compound, symmetry, functional, result, measured
Mg2Pb2SSe3, P4mm, PBEsol, density 6.306 g/cm³; mean distance to the nearest neighbour 2.690 Å; lattice constant a 4.114 Å; lattice constant c 11.39 Å; mean distance from the Mg site to its 6 nearest neighbours 2.818 Å, -
BiTaO4, I41/amd, r²SCAN, density 7.962 g/cm³; mean distance to the nearest neighbour 1.940 Å; lattice constant a 7.456 Å; lattice constant c 6.812 Å; mean distance from the Ta site to its 4 nearest neighbours 1.855 Å, BiTaO4 (phase not stated): density 9.149 g/cm³ (from XRD lattice parameters)
Cu, Fm-3m, PBEsol, density 9.306 g/cm³; mean distance to the nearest neighbour 2.522 Å; lattice constant a 3.566 Å; mean distance from the Cu site to its 12 nearest neighbours 2.522 Å, "density 8.9 g/cm³ (fcc), a = 3.61 Å (fcc, 298 K)"
Sc2Ti3N4, P-3m1, r²SCAN, density 4.736 g/cm³; mean distance to the nearest neighbour 2.140 Å; lattice constant a 3.070 Å; lattice constant c 12.44 Å; mean distance from the Ti site to its first shell of neighbours 2.117 Å, -